DFT results

Calculations on neutral interstitial O (Oᵢ) in Hf₄O (space group Pm3̄m) (supercell of 40 atoms) with r2SCAN yield an electronic DOS in a window of about ±0.4 eV centered on the Fermi energy of 0.610 states/eV per atom. With PBEsol, we obtain for Mg₂Pd₈Zn (space group Cmmm) an electronic DOS in a window of about ±0.4 eV centered on the Fermi energy of 0.741 states/eV per atom. Calculations on a Zr-on-La substitution (Zr_La) (next to 4 Cu, 10 Ge and 1 Pt) in La₂PtCuGe₄ (space group C2) (1 out of 8) with PBEsol yield an electronic DOS in a window of about ±0.4 eV centered on the Fermi energy of 0.359 states/eV per atom. Calculations on an Ag-on-Al substitution (Ag_Al) in MoSi2-type Au₂Al (1 out of 9) with HSE06 yield an electronic DOS in a window of about ±0.4 eV centered on the Fermi energy of 0.211 states/eV per atom. With LDA, we obtain for a Ge-on-Ti substitution (Ge_Ti) in C15 TiCo₂ (space group Fd3̄m) (1 out of 8) an electronic DOS in a window of about ±0.4 eV centered on the Fermi energy of 1.335 states/eV per atom, a M_tot per cell of 0.000 μB and a largest on-site spin moment of 0.000 μB. With PBEsol, we obtain for CrPt4PdP (space group P4/mmm) an electronic DOS in a window of about ±0.4 eV centered on the Fermi energy of 0.707 states/eV per atom, a spin polarization P close to the Fermi level of 74.08 % and a largest on-site spin moment of 3.030 μB. With vdW-DF-C09, we obtain for a neutral Cu-on-Au antisite (Cu_Au) in Pt₂AuCu₉ (space group P4/mmm) (supercell of 48 atoms) an electronic DOS in a window of about ±0.4 eV centered on the Fermi energy of 0.327 states/eV per atom. With r2SCAN, we obtain for a Co-on-Ir substitution (Co_Ir) in Ca₃Ir₄Si₄ (space group I4̄2m) (1 out of 12) an electronic DOS in a window of about ±0.4 eV centered on the Fermi energy of 0.386 states/eV per atom.